DFT results

We ran DFT-PBEsol on cubic CuIn4 (space group Pm-3m) and found that its lowest optical phonon at the zone centre (negative if imaginary) is -33.35 cm⁻¹.